At the r²SCAN+rVV10 level, K3Se6Sm2Tb (C2/m, monoclinic) shows a density-of-states mass of conduction electrons of 1.3 m_0, a conduction-band effective DOS at room temperature of 3.9e+19 cm⁻³, a spacing of the two lowest CBs of 0.37 eV, an effective hole mass of 0.71 m_0, a density-of-states mass md* for holes of 1.4 m_0 and a VB effective density of states at room temperature of 4e+19 cm⁻³.
According to r²SCAN+rVV10, AgSe4TlU (P-1, triclinic) has a DOS at EF with SOC of 0.18 per eV per atom.